Simulation summary

formula & space group & system & expt. & theory & least direct gap by G0W0 from r2SCAN [eV] & excess of the least direct gap over the band gap by G0W0 from r2SCAN [eV] \\
\hline
TaI3F6 & P1 & start: r²SCAN & - & G0W0 from r2SCAN & 3.69 & 0.00 \\
InCl3 & P63/mcm & start: r²SCAN & - & G0W0 from r2SCAN & 6.17 & 0.08 \\
CaTiSiO5 & C2/c & - & - & G0W0 from r2SCAN & 5.44 & 0.09 \\
HgAs$_{2}$O$_{6}$ & P6$_{3}$/mcm & start: r²SCAN & - & G0W0 from r2SCAN & 3.31 & 0.00 \\
CsCdSb & P6$_{3}$/mmc & start: r²SCAN & - & G0W0 from r2SCAN & 0.57 & 0.00 \\
Sr(ClO$_{2}$)(IO$_{3}$) & Cm & - & - & G0W0 from r2SCAN & 5.59 & 0.39 \\
rhombohedral LaAlO$_{3}$ & - & start: r²SCAN & band gap 5.6 eV (perovskite) & G0W0 from r2SCAN & 6.16 & 0.11 \\
InGaSe3 & Cc & - & - & G0W0 from r2SCAN & 2.07 & 0.00 \\
chalcopyrite CdSiAs$_{2}$ & I$\bar{4}$2d & start: r²SCAN & band gap 1.51 eV (chalcopyrite) & G0W0 from r2SCAN & 1.58 & 0.00 \\
LiZn$_{2}$BO$_{4}$ & Pnma & - & - & G0W0 from r2SCAN & 5.76 & 0.02 \\
ScAlCO & P3m1 & start: r²SCAN & - & G0W0 from r2SCAN & 3.87 & 1.43 \\
LiCaP & Pnma & start: r²SCAN & - & G0W0 from r2SCAN & 2.53 & 0.00 \\